{"formula": "MgSc2Se", "sg": "R-3m", "case": "(11-20) surface, 7.2 Å film", "xc": "DFT (LDA)", "remark": "doubtful: it includes the strain energy of another functional's geometry", "E_surf [J/m²]": 1.06}
{"formula": "Y2Ir3Ga", "sg": "R-3m, No. 166", "case": "Ge substituting for Ga (Ge_Ga), 1/4 substitution", "xc": "PET-OMAD-S (machine-learned potential)", "substitution energy [eV]": -0.10}
{"formula": "ZrPt2Se5Te", "sg": "Cm, No. 8", "case": "2D sheet, 1 monolayer", "xc": "HSEsol", "remark": "doubtful", "ionisation energy [eV]": 5.59}
{"formula": "SnSiO4", "sg": "Cmmm", "case": "Bi substituting for Si, 1 in 4", "xc": "DFT-PBEsol", "substitution energy [eV]": 5.96}
{"formula": "LaZnSi", "sg": "P6_3/mmc, No. 194", "case": "Li substituting for Zn (Li_Zn), 1/12 substitution", "xc": "r2SCAN+SOC", "remark": "doubtful: it includes the strain energy of another functional's geometry", "substitution energy [eV]": 0.63}
{"formula": "CrFeAs", "sg": "P-62m, No. 189", "case": "Ni substituting for Cr (Ni_Cr), 1/9 substitution", "xc": "DFT-r2SCAN", "remark": "not the ground state; doubtful: it includes the strain energy of another functional's geometry", "substitution energy [eV]": -0.55}
{"formula": "Co3Ag2Cu3", "sg": "Cm", "case": "neutral Cu vacancy (next to 2 Ag, 6 Co and 4 Cu), 24-atom cell", "xc": "DFT-HSE06", "remark": "doubtful: the cells may be in different spin or electronic states, so their differences needn't come from the stated change", "spin polarization around the Fermi energy [%]": -21.39, "net μ_spin per cell [μB]": 17.63, "highest spin magnetic moment among all atomic sites [μB]": 2.047}
{"formula": "ilmenite-type magnesium metagermanate", "sg": "R-3, No. 148", "case": "P substituting for Mg (P_Mg), 1/8 substitution", "xc": "DFT-PBEsol", "net μ_spin per cell [μB]": 0.945, "highest spin magnetic moment among all atomic sites [μB]": 0.234}